Simulation summary

According to PBE, hexagonal BaFeNiAl₉ [P6̄m2] (remark: doubtful: it includes the strain energy of another functional's geometry) has a ΔH_mix relative to BaFe₂Al₉ (P6/mmm) and BaNi₂Al₉ (P6/mmm) of -27.61 meV/atom.